DFT results

* Al2 Pt1 (Fm3̄m), gallium diffusion via vacancies, on the Al sublattice, in a pair with one Al vacancy: optB86b-vdW on r2SCAN geometries (remark: not checked against measurements) solute–vacancy binding energy (positive = attractive) 0.07 eV
* Mo3Si (Pm-3n), Pt migration by the vacancy mechanism, on Mo's site, paired with a vacancy of Mo: r2SCAN meta-GGA (remark: not checked against measurements) solute–vacancy binding energy (positive = attractive) 1.27 eV
* ZrC (Fm-3m), Pd migration by the vacancy mechanism, on Zr's site, paired with a vacancy of Zr: PBEsol on r2SCAN geometries (remark: not checked against measurements) solute–vacancy binding energy (positive = attractive) 3.22 eV
* Al3 Ni2 (P3̄m1), yttrium diffusion via vacancies, on the Ni sublattice, in a pair with one Ni vacancy: optB86b-vdW on r2SCAN geometries (remark: not checked against measurements; the host rearranges differently round the pair and the lone vacancy; in the lowest pair an atom of Al has filled the Ni vacancy and left its own site empty) solute–vacancy binding energy (positive = attractive) 1.44 eV
* N1 Ti1 (Fm3̄m), antimony diffusion via vacancies, on the Ti sublattice, in a pair with one Ti vacancy: optB86b-vdW on r2SCAN geometries (remark: not checked against measurements) solute–vacancy binding energy (positive = attractive) 0.38 eV
* Al1 Ir1 (Pm3̄m), magnesium diffusion via vacancies, on the Al sublattice, in a pair with one Al vacancy: PBEsol on r2SCAN geometries (remark: not checked against measurements) solute–vacancy binding energy (positive = attractive) -0.12 eV
* Si2 Ta1 (P6₂22), antimony diffusion via vacancies, on the Si sublattice, in a pair with one Si vacancy: r2SCAN meta-GGA (remark: not checked against measurements) solute–vacancy binding energy (positive = attractive) 0.74 eV
* Mo1 P1 (P6̄m2), silicon diffusion via vacancies, on the P sublattice, in a pair with one P vacancy: RPBE on r2SCAN geometries (remark: not checked against measurements) solute–vacancy binding energy (positive = attractive) -0.02 eV